F/Ru(0001) (single adatom) was studied in r2SCAN+rVV10, where its energy in the hcp hollow less that in the fcc hollow equals 0.058 eV.